Calculated properties

- YRhO3 [Pnma], (101) surface: r²SCAN (remark: may be polar) surface energy 2.11 J/m2
- RbHg4In2Ga3Se6S6 [P1]: r²SCAN formation energy -0.65 eV/atom
- NaSr3GaSbAsTe2 [P21/c]: r2SCAN+rVV10 net magnetic moment 0.00 μB/atom
- titanium disilicide (TiSi$_2$) [I4$_1$/amd, tetragonal], (110) surface plane: r²SCAN surface energy 1.69 J/m2
- sodium hexahydroxyplatinate (Na$_2$Pt(OH)$_6$) [P$\bar{3}$, trigonal]: r2SCAN+rVV10 net magnetic moment 0.00 μB/atom
- Rh$_2$ZrSn [I4/mmm, tetragonal], (111) surface plane: r²SCAN work function 4.07 eV
- Ba$_3$Si$_4$S [I4/mcm, tetragonal]: HSE theoretical band gap 1.18 eV
- KScSe$_2$ [R$\bar{3}$m, rhombohedral]: r²SCAN density 3.85 g/cm³, energy above competing phases -131 meV/atom, cohesive energy 4.37 eV/atom
- kappa-phase Hf$_9$Re$_4$Co: r²SCAN formation energy -0.35 eV/atom
- PbTiI$_6$ [P$\bar{3}$m1, trigonal], interstitial H: r2SCAN+rVV10, against HSE06's band edges defect's donor level, below the conduction-band bottom 1.10 eV, defect's acceptor level, above the valence-band top 1.38 eV, defect's deepest level, from the nearer band edge 1.10 eV
- Mn4MoN5 [I4/m]: r²SCAN largest atomic moment 3.32 μB, magnetisation 0.00 T, size of the spin polarisation at Fermi level 0.00 %, lead of parallel spins over the best other order -17 meV per magnetic atom
- GdGeBO5 [P21/c]: an estimate of Ce³⁺'s light (r2SCAN+U ΔSCF and a learned potential's force constants, scaled to measurement) estimated energy of Ce³⁺'s 5d-4f emission 3.47 eV
- Lu4Sc11O21 [P-1], (11-3) surface: GGA-PBEsol surface energy 1.34 J/m2
- Sr$_4$Ag$_7$S$_8$ [P3m1, trigonal]: r²SCAN volume 23.1 Å³/atom
- TlNiCo$_2$S$_6$ [P$\bar{3}$1m, trigonal]: r²SCAN volume 20.6 Å³/atom
- calcium oxide (CaO): evGW0 from r2SCAN least direct gap by evGW0 7.28 eV; vs measured: smallest direct gap 6.88 eV (NaCl type, single crystal, 2 K, direct gap at X point)
- Li$_4$Fe$_3$CrO$_8$ [Pmma, orthorhombic]: r2SCAN+U bulk modulus 139 GPa
- indium nitride (InN) [F$\bar{4}$3m, cubic]: HSE theoretical least direct gap 0.47 eV; vs measured: band gap 0.61 eV (zincblende, direct)
- Pd$_6$Ga$_2$B [P2$_1$/c, monoclinic]: r²SCAN density 10.28 g/cm³, cohesive energy 4.55 eV/atom, states at Fermi level 0.336 per eV per atom
- MoFe$_{42}$Si$_{13}$As$_2$ [I4mm, tetragonal]: r²SCAN formation energy -0.18 eV/atom
- Lu$_2$FeIr$_5$B$_2$ [P4/mbm, tetragonal], (110) surface plane: r²SCAN surface energy 2.43 J/m2
- Ag$_2$MgGeO$_4$ [Pc, monoclinic]: r²SCAN density 5.67 g/cm³, energy above competing phases 39 meV/atom, cohesive energy 4.32 eV/atom
- Ga$_2$AlN$_3$ [I$\bar{4}$m2, tetragonal]: r2SCAN+rVV10 formation energy -1.02 eV/atom
- YCuP$_2$S$_6$ [P2$_1$, monoclinic]: r²SCAN density 3.00 g/cm³, energy above competing phases 14 meV/atom, cohesive energy 4.09 eV/atom
- BaV$_4$O$_{10}$ [C2/m, monoclinic]: r²SCAN volume 13.0 Å³/atom
- SrLaAsTe [R3m]: HSE06+D3 volume 31.5 Å³/atom
- W$_{18}$O$_{53}$(O$_2$) [P$\bar{1}$, triclinic]: r²SCAN (remark: or more) hole mass in the heaviest direction 50 mₑ
- Rb$_3$Ag$_2$H$_4$I$_4$F$_5$ [P$\bar{4}$2m, tetragonal], (001) surface plane: r²SCAN (remark: may be polar) surface energy 0.82 J/m2
- K$_{40}$BiCu$_7$O$_{16}$Se$_8$ [Imm2, orthorhombic]: HSEsol formation energy -1.14 eV/atom
- LiCaAlN$_2$ [P2$_1$/c, monoclinic]: r²SCAN shear modulus 99 GPa, Young's modulus 232 GPa
- Zr$_5$O$_4$N$_4$ [F$\bar{4}$3m, cubic]: DD-r2SCANH with spin-orbit coupling theoretical band gap 3.62 eV
- La$_6$Ac$_2$O$_{10}$NF [P2/m, monoclinic]: G₀W₀@r2SCAN theoretical band gap by G0W0 3.88 eV